{"formula": "epsilon-dititanium nitride", "sg": "#136", "case": "neutral Ti vacancy, 24-atom cell", "xc": "DFT-LDA", "density of states within about 0.4 eV of the Fermi energy [states/eV per atom]": 0.637}
{"formula": "TaNbCN", "sg": "#156", "case": "substitutional O on the N site (site 3 of 3), 1 in 12", "xc": "r2SCAN meta-GGA", "length of lattice vector a [Å]": 3.023, "lattice constant c [Å]": 16.52, "mean distance between the dopant and its 6 nearest neighbours [Å]": 2.276, "atomic volume change ΔΩ/Ω_0 [%]": 0.153}